Simulation summary

[DFT-HSE06] 4H-SiC, P-vacancy pair (P_Si–V_Si), 4H polytype, charge 0, spin 3/2, on the hexagonal site of Si and the quasi-cubic site of Si, about Cs symmetry, nucleus: C with 3 Si at 1.83 to 1.84 Å, with the most spin: A(¹³C) principal value (smallest in magnitude) = 21.4 MHz, principal ¹³C hyperfine coupling constant of intermediate magnitude = 21.5 MHz, ¹³C hyperfine principal value Azz (largest in magnitude) = 80.5 MHz, part of the ¹³C hyperfine constant a_iso due to core-electron spin polarization = -22.6 MHz